Formula; Space group; Case; Theory; Remark; net magnetization [Bohr magnetons per atom]; observed
manganese aluminum boride MAB phase; -; +2% uniaxial strain along [100]; r²SCAN; -; 0.19; -
Pt7Ni; Fm-3m; -; PBEsol+SOC; doubtful; 0.17; -
AuCrS2; R-3m; +1% biaxial strain in the (10-10) plane; r2SCAN50; -; 0.00; -
Mg3Mn3Se4Te2; P3m1; -; AM05+U; not the ground state; 1.25; -
La2Cr2O3Se2; I4/mmm; -; WC; not the ground state; 0.88; -
elpasolite Cs2KCuF6; -; -2.4% biaxial strain in the (111) plane; r²SCAN; -; 0.20; -
PrMn2Si2; I4/mmm; -; MS1; -; 1.18; -
KFeO6Cl; P312; -; TM; -; 0.22; -
HfFe5; F-43m; -; DFT-LDA; -; 1.45; -
MnCu2Al; Fm-3m; on the lattice of MnNi2Al; r2SCAN+SOC; -; 0.92; unstrained MnCu2Al (Heusler, Fm-3m): saturation moment per atom = 1 μB
NaCeOsH6; F-43m; at 8 GPa; GGA-PBEsol; -; 0.11; -
TiFe2Sn; Fm-3m; on the lattice of TiRu2Sn; rSCAN; doubtful; 0.91; -
Co2AuCu; P4/mmm; -; r2SCAN+SOC; -; 0.95; -
CrIr3; Pm-3m; -; LDA (VWN); -; 0.29; -
manganese orthostannate; Cmmm; -; AM05; -; 0.00; Mn2SnO4 (spinel, Fd-3m): saturation moment per atom = 0.05 μB (0 K)
FeAuF6; R-3; -0.8% biaxial strain in the (10-10) plane; HSE; -; 0.38; -
Fe2AuC; C2/m; -; r²SCAN; -; 0.93; -
La2Fe2MnRhSi4; C222; -; GGA-PBEsol; -; 0.08; -
Pb2NiF6; P-3; on the lattice of Sn2NiF6; DFT-LDA; -; 0.22; -
Rb2MoCl4Br2; I4/mmm; -; HISS; -; 0.22; -
ErMnCo4; F-43m; -; r²SCAN; -; 2.21; -
FeIr3; P4/mmm; +1.5% biaxial strain in the (001) plane; BEEF-vdW; -; 0.00; -
LaCrSi2; Cmcm; -; HSE; not the ground state; 0.79; -
LaTi3; Cmmm; on the lattice of LaSc3; DFT-LDA; -; 0.00; -